{"formula": "tetragonal Li5 O9 P2 V1", "sg": "I4/mcm", "case": "under biaxial strain of +1% in the (100) plane", "xc": "DFT (PBE)", "net magnetization [μ_B/atom]": 0.12}
{"formula": "zinc-blende GaP", "sg": "F-43m", "xc": "HSE06@PBE", "calculated bandgap energy [eV]": 2.25, "experiment": "band gap = 2.26 eV (approximate)"}
{"formula": "tetragonal Sc2 Se4 Zn1", "sg": "I-42m", "case": "in the unit cell of ZnIn2Se4", "xc": "DFT-LDA", "CBM effective mass [m0]": 0.60}
{"formula": "moschelite (HgI)", "sg": "I4/mmm", "case": "at 2 GPa", "xc": "DFT-LDA", "orientationally averaged effective hole mass (harmonic average) [m0]": 0.361}
{"formula": "rhombohedral Ge1 S4 Sb2", "sg": "R3m", "xc": "r2SCAN meta-GGA", "remark": "doubtful: the gap is so narrow that the bands may be inverted", "CBM effective mass [m0]": 0.27}
{"formula": "monoclinic Cu1 Ni1 S2 Se2", "sg": "P2/m", "xc": "DFT (PBEsol)", "unit-cell parameter a [Å]": 4.792, "unit cell dimension b [Å]": 3.642, "c lattice constant [Å]": 5.747, "D_calc [g cm⁻³]": 5.700, "mean nearest-neighbor separation [Å]": 2.288, "lattice angle β of the conventional cell [°]": 90.69}
{"formula": "tetragonal Hf3 S8 Sn1", "sg": "P-4m2", "xc": "MACE-MPA-0 (machine-learned potential)", "ΔHf [eV atom⁻¹]": -1.03}
{"formula": "tetragonal Br1 Cl1 Li6 O2", "sg": "P4/mmm", "case": "+3.6% uniaxial deformation along [001]", "xc": "DFT (PBE)", "unit-cell parameter a [Å]": 3.900, "c lattice constant [Å]": 8.159, "D_calc [g cm⁻³]": 2.529, "mean nearest-neighbor separation [Å]": 2.129, "shortest Li nearest-neighbour distance [Å]": 1.950, "maximum first-shell bond length around lithium [Å]": 2.090}